{"compound": "NbCuGe", "space_group": "I4/mmm", "method": "DFT (r2SCAN)", "density of states at the Fermi level [per eV per atom]": 0.23}